First-principles data

NbSi2 (P6222), C trapped at a vacancy of Si, C next to 3 Si | RPBE on rescaled r2SCAN geometries (remark: not checked against measurements) | binding energy of interstitial C to the vacancy (positive if they attract, without zero-point energy): 1.69 eV | binding energy of interstitial C to the vacancy (positive if they attract, with zero-point energy from r2SCAN): 1.68 eV
MoN (Pnma, orthorhombic), V_N–C complex, carbon with 6 Mo in its first coordination shell | PBEsol on rescaled r2SCAN geometries (remark: not checked against measurements) | binding energy of interstitial C to the vacancy (positive if they attract, without zero-point energy): 4.57 eV | binding energy of interstitial C to the vacancy (positive if they attract, with zero-point energy from r2SCAN): 4.57 eV